Calculated properties

Calculations on Si0.52B0.36Sr0.12O1.7 glass with r2SCAN meta-GGA (remark: a learned potential made the glass) yield a zero-frequency dielectric constant of 5.119.

With r2SCAN meta-GGA, we obtain for Ta0.52Al0.48O2.02 glass (remark: a learned potential made the glass) a zero-frequency dielectric constant of 12.702.

Calculations on amorphous Zr60La21Ta19 oxide with r2SCAN meta-GGA (remark: a learned potential made the glass) yield a zero-frequency dielectric constant of 21.914.

With r2SCAN meta-GGA, we obtain for In0.81Hf0.19O1.59 glass (remark: a learned potential made the glass) a zero-frequency dielectric constant of 16.503.

Calculations on Si0.76Al0.08B0.08Mg0.08O1.84 glass with r2SCAN meta-GGA (remark: a learned potential made the glass) yield a zero-frequency dielectric constant of 4.134.

Calculations on Te0.63Ge0.32Sb0.05 glass with r2SCAN meta-GGA (remark: a learned potential made the glass) yield a zero-frequency dielectric constant of 30.819.

With r2SCAN meta-GGA, we obtain for amorphous As18Ge11S42Se29 (remark: a learned potential made the glass) a zero-frequency dielectric constant of 7.519.

With r2SCAN meta-GGA, we obtain for C-Si glass (49 at.% Si, balance C, mass density 2.469 g cm⁻³) (remark: a learned potential made the glass) a zero-frequency dielectric constant of 11.075.

With r2SCAN meta-GGA, we obtain for amorphous Al61B39 oxide (remark: a learned potential made the glass) a zero-frequency dielectric constant of 6.431.

With r2SCAN meta-GGA, we obtain for Ta0.58Ti0.3Nb0.12O2.35 glass (remark: a learned potential made the glass) a zero-frequency dielectric constant of 21.934.

With r2SCAN meta-GGA, we obtain for Hf0.6La0.35Al0.05O1.8 glass (remark: a learned potential made the glass) a zero-frequency dielectric constant of 20.792.

With r2SCAN meta-GGA, we obtain for Zr0.29Ti0.28Sr0.23Si0.2O1.77 glass (remark: a learned potential made the glass) a zero-frequency dielectric constant of 15.482.

Calculations on amorphous Hf76Sc18Zr6 oxide with r2SCAN meta-GGA (remark: a learned potential made the glass) yield a zero-frequency dielectric constant of 20.796.

Calculations on Te0.45Se0.35P0.15Ge0.05 glass with r2SCAN+rVV10 (remark: a learned potential made the glass) yield a zero-frequency dielectric constant of 23.8.

Calculations on Si0.26Ti0.12Ba0.06Te0.56O1.94 glass with r2SCAN meta-GGA (remark: a learned potential made the glass) yield a zero-frequency dielectric constant of 15.140.

Calculations on amorphous Zr63Y37 oxide with r2SCAN meta-GGA (remark: a learned potential made the glass) yield a zero-frequency dielectric constant of 23.109.

Calculations on Nb0.51Ti0.49O2.25 glass with r2SCAN meta-GGA (remark: a learned potential made the glass) yield a zero-frequency dielectric constant of 28.628.

With r2SCAN meta-GGA, we obtain for S0.5As0.33Ag0.17 glass (remark: a learned potential made the glass) a zero-frequency dielectric constant of 15.634.

Calculations on amorphous Si62B26Ge12 oxide with r2SCAN meta-GGA (remark: a learned potential made the glass) yield a zero-frequency dielectric constant of 4.029.

With r2SCAN meta-GGA, we obtain for amorphous Hf61Al39 oxide (remark: a learned potential made the glass) a zero-frequency dielectric constant of 15.351.

Calculations on aluminum hafnium oxynitride glass (Al0.77Hf0.23O1.474N0.094) with r2SCAN meta-GGA (remark: a learned potential made the glass) yield a zero-frequency dielectric constant of 11.118.

With r2SCAN meta-GGA, we obtain for Ta0.53La0.29Pb0.18O1.94 glass (remark: a learned potential made the glass) a zero-frequency dielectric constant of 20.481.

With r2SCAN meta-GGA, we obtain for La0.53Ti0.33Si0.14O1.73 glass (remark: a learned potential made the glass) a zero-frequency dielectric constant of 20.344.

Calculations on La0.49Hf0.32Al0.19O1.66 glass with r2SCAN meta-GGA (remark: a learned potential made the glass) yield a zero-frequency dielectric constant of 20.720.